Computed values

Crystal & System & Functional & Remark & Result \\
\hline
amorphous SiO2 with 4.1 OH per nm² & reaction [C8H17O3P]H* + HfCp(NMe2)3 → [C8H17O3P]Hf(C5H5)(NMe2)2* + HNMe2 (HfCp(NMe2)3 = (cyclopentadienyl)tris(dimethylamido)hafnium) at a full inhibitor layer of octylphosphonic acid (bound by OctPO3H2 + OH* → PC8H18O3* + H2O; 4.1 per nm²), less one molecule per cell,, 1.45 nm² cell & HSE06-D3(BJ)//r2SCAN+rVV10 & not checked against measurements; one patch of a glass that a learned potential made; the reference layer relaxed to a lower form; the slab has a lower form & ΔE$_{r}$ for non-interacting reactants going to non-interacting products -0.73 eV \\
bare W(110) surface & reaction W(CO)6 → W(CO)5* + CO* at a full inhibitor layer of aniline (bound by aniline → C6H6N* + ½ H2; 2.7 per nm²), less one molecule per cell,, 1.48 nm² cell & rev-vdW-DF2//r2SCAN+rVV10 & not checked against measurements; other bonds change too & ΔE, separated reactants → adsorbed products -3.64 eV \\